GAM gives V2Sn (space group I4/mmm) a calculated energy gap of 0.00 eV.
TASK gives AuAlS2 (space group C2) a CBM effective mass of 0.34 m_0.
hybrid DFT (HSE06) predicts that AgAu2Cu5 (space group Cmmm) has a volume per atom of 14.1 Å³/atom.
DFT (PBEsol) gives Sc2N (space group P6_3mc) (remark: without LO-TO splitting) a highest optical phonon frequency at Γ of 473 cm-1.
DFT (r2SCAN) predicts that TaWGe (space group P4/nmm) has a calculated density of 14.80 g cm⁻³, a mean NN distance of 2.635 Å, a unit cell dimension a of 3.750 Å, a c of 6.981 Å and an average nearest-neighbor distance at the 8-coordinate W site of 2.681 Å.
PET-MAD-S 1.6 (machine-learned potential) predicts that RuMo2Al (space group Ama2) has a B_0 of 203 GPa.
HSE12 gives Mg3HgSe2Te2 (space group P3m1) (on the lattice of Cd3HgSe2Te2) a calculated E_g (direct) of 1.571 eV.
DFT (r2SCAN) predicts that GaAl2PSb2 (space group P3m1) has a unit cell dimension a of 4.206 Å, a c of 10.31 Å, a calculated density of 4.184 g cm⁻³ and a mean NN distance of 2.517 Å.